We ran PET-OMat-S (machine-learned potential) on Ba8Sn3GeP8 (P1, triclinic) (ε_biax = -2.4% in the (001) plane, all other strains zero) and found that its strain energy is 9.797 meV/atom and its average in-plane normal stress (+ tensile, − compressive) is -2.187 GPa.
We ran SevenNet-0 (machine-learned potential) on Cu6Sn (R-3m, rhombohedral) (+0.75% (10-10) biaxial strain) and found that its strain energy is -0.236 meV/atom and its average in-plane normal stress (+ tensile, − compressive) is -0.210 GPa.
We ran DFT-PBEsol on AgInGa5 (P4/mmm, tetragonal) (+1.2% (110) biaxial strain) (remark: doubtful) and found that its strain energy is -1.150 meV/atom.
When Ca2AsI (P3m1, trigonal) (+1.12% shear deformation between [0001] and [1-100]) is calculated with DFT (LDA), the strain energy is -0.150 meV/atom and the stress in shear is -0.134 GPa.
We ran PET-OMat-S (machine-learned potential) on CaYPd4Si2P2 (P4mm, tetragonal) (uniaxial [110] strain of +2%) and found that its strain energy is 1.585 meV/atom and its uniaxial stress (tension positive) is 1.387 GPa.
We ran DFT-PBEsol on NaSrSb (P63/mmc, hexagonal) (uniaxial [1-100] strain of +0.5%) and found that its strain energy is 0.042 meV/atom and its uniaxial stress (tension positive) is 0.095 GPa.
We ran DFT-r2SCAN on L12 TiPd3 (+2.4% (111) biaxial strain) and found that its strain energy is 19.05 meV/atom and its average in-plane normal stress (+ tensile, − compressive) is 8.100 GPa.
We ran MACE-MPA-0 (machine-learned potential) on La3Ni4Ga2 (C2/m, monoclinic) (-0.8% (100) biaxial strain) and found that its strain energy is 0.729 meV/atom and its average in-plane normal stress (+ tensile, − compressive) is -0.724 GPa.
We ran DFT-HSE06 on Ti3Pd2PtIn3 (P-62m, hexagonal) (uniaxially strained by +3.6% along [0001], zero transverse strain) (remark: doubtful) and found that its strain energy is 11.28 meV/atom and its uniaxial stress (tension positive) is 5.436 GPa.
We ran PET-OMat-S (machine-learned potential) on Sc4CoCu2Ga (R-3m, rhombohedral) (-1.2% (10-10) biaxial strain) and found that its strain energy is 2.282 meV/atom and its average in-plane normal stress (+ tensile, − compressive) is -1.791 GPa.
When MgLuPd4In2 (R-3m, rhombohedral) (uniaxially strained by +1.5% along [0001], zero transverse strain) is calculated with PET-MAD-S 1.6 (machine-learned potential), the strain energy is 2.185 meV/atom and the uniaxial stress (tension positive) is 2.603 GPa.
When Zr4PtCu (I422, tetragonal) (+1% (100) biaxial strain) is calculated with EAM (force field), the strain energy is 0.603 meV/atom and the average in-plane normal stress (+ tensile, − compressive) is 0.468 GPa.
We ran PET-OMAD-S (machine-learned potential) on MgTiRh4Zn2 (P4/mmm) (+2.4% shear strain between [100] and [001]) and found that its strain energy is 2.425 meV/atom and its stress in shear is 2.369 GPa.
We ran MACE-MPA-0+D3(BJ) (machine-learned potential) on AgC4N3 (Ima2, orthorhombic) (-0.8% (010) biaxial strain) and found that its strain energy is 0.696 meV/atom and its average in-plane normal stress (+ tensile, − compressive) is -0.915 GPa.
When stannite-type Cu2ZnGeSe4 (ε_biax = +2% in the (100) plane, all other strains zero) is calculated with CAM-B3LYP, the strain energy is 7.482 meV/atom and the average in-plane normal stress (+ tensile, − compressive) is 2.611 GPa.
We ran PET-OMAD-S (machine-learned potential) on AgCuHgGeTe4 (I-4) (+1.6% uniaxial strain along [110]) and found that its strain energy is 0.968 meV/atom and its uniaxial stress (tension positive) is 0.686 GPa.